Within r2SCAN meta-GGA, Si3Ge (space group P-4m2) in which Ga replaces 2.08% of the Si atoms (7.5×10²⁰ cm⁻³) (ordered alloy, periodic array of neutral dopants, site beside 2 Si and 2 Ge, at the undoped r2SCAN lattice, site symmetry mm2, no spin-orbit coupling) (remark: not checked against measurements; another form is close in energy, and other methods may prefer it) is found to have a band velocity relative to the undoped band's (corrected for the array's band folding, at the Fermi surface) of 0.99, a spectral weight kept by the unfolded band (at the Fermi surface) of 92 %, a share of the band on Ga (at the Fermi surface) of 4.9 % and a share of the band on the replaced atom before doping (at the Fermi surface) of 1.4 %.
GaAs (F-43m) with C replacing 3.7% of the As atoms (8.1×10²⁰ cm⁻³) (neutral dopants in a periodic supercell, undoped r2SCAN lattice parameters, without SOC) was studied in HSE06 on r2SCAN geometries (remark: not checked against measurements), where its band velocity relative to the undoped band's (corrected for the array's band folding, at the Fermi surface) equals 0.98, its spectral weight kept by the unfolded band (at the Fermi surface) equals 97 %, its share of the band on C (at the Fermi surface) equals 1.7 % and its share of the band on the replaced atom before doping (at the Fermi surface) equals 2.7 %.
Within r2SCAN meta-GGA, SiGe (F-43m) with Tl replacing 3.12% of the Si atoms (7.3×10²⁰ cm⁻³) (ordered alloy, periodic dopants in charge state q = 0, undoped lattice parameters from r2SCAN, w/o SOC) (remark: not checked against measurements) is found to have a band velocity relative to the undoped band's (corrected for the array's band folding, at the Fermi surface) of 0.97, a spectral weight kept by the unfolded band (at the Fermi surface) of 71 %, a share of the band on Tl (at the Fermi surface) of 8.2 % and a share of the band on the replaced atom before doping (at the Fermi surface) of 1.3 %.
β-Ga2O3 (C2/m) with substitutional Sn_Ga at a concentration of 1.6×10²¹ cm⁻³ (4.17% of Ga sites) (periodically repeated neutral dopants, site with 6 O neighbors and point symmetry m, r2SCAN lattice constants of the pristine host, no SOC) was studied in r2SCAN meta-GGA (remark: not checked against measurements), where its band velocity relative to the undoped band's (corrected for the array's band folding, at the Fermi surface) equals 1, its spectral weight kept by the unfolded band (at the Fermi surface) equals 95 %, its share of the band on Sn (at the Fermi surface) equals 6.4 % and its share of the band on the replaced atom before doping (at the Fermi surface) equals 2.0 %.
Within LAK on r2SCAN geometries, GaAs (F-43m) with 6.25% of the Ga atoms replaced by Sn (1.4×10²¹ cm⁻³) (neutral dopants in a periodic supercell, undoped r2SCAN lattice parameters, without SOC) (remark: not checked against measurements) is found to have a band velocity relative to the undoped band's (corrected for the array's band folding, at the Fermi surface) of 0.98, a spectral weight kept by the unfolded band (at the Fermi surface) of 83 %, a share of the band on Sn (at the Fermi surface) of 13 % and a share of the band on the replaced atom before doping (at the Fermi surface) of 3.9 %.
Within TASK on r2SCAN geometries, SiGe (F-43m) with 6.25% of the Si atoms replaced by N (1.5×10²¹ cm⁻³) (ordered alloy, periodic dopants in charge state q = 0, undoped lattice parameters from r2SCAN, w/o SOC) (remark: not checked against measurements) is found to have a band velocity relative to the undoped band's (corrected for the array's band folding, conduction band, at the level that one electron per dopant would reach) of 0.85, a spectral weight kept by the unfolded band (conduction band, at the level that one electron per dopant would reach) of 62 %, a share of the band on N (conduction band, at the level that one electron per dopant would reach) of 10 % and a share of the band on the replaced atom before doping (conduction band, at the level that one electron per dopant would reach) of 3.0 %.
Within LAK on r2SCAN geometries, 4H-SiC (P63mc) with Ga on 2.78% of the Si sites (1.3×10²¹ cm⁻³) (periodic array of neutral dopants, site beside 4 C (hexagonal), at the undoped r2SCAN lattice, site symmetry 3m, no spin-orbit coupling) (remark: not checked against measurements; another form is close in energy, and other methods may prefer it; the mass is rough, as the band is strongly mixed) is found to have a band velocity relative to the undoped band's (corrected for the array's band folding, at the Fermi surface) of 0.92.
Within TASK on r2SCAN geometries, zinc-blende SiC (3C, F-43m) with 6.25% P substitution on the Si sublattice (3.0×10²¹ dopants/cm³) (neutral dopants in a periodic supercell, undoped r2SCAN lattice parameters, without SOC) (remark: not checked against measurements) is found to have a band velocity relative to the undoped band's (corrected for the array's band folding, at the Fermi surface) of 0.98, a spectral weight kept by the unfolded band (at the Fermi surface) of 98 %, a share of the band on P (at the Fermi surface) of 9.4 % and a share of the band on the replaced atom before doping (at the Fermi surface) of 4.7 %.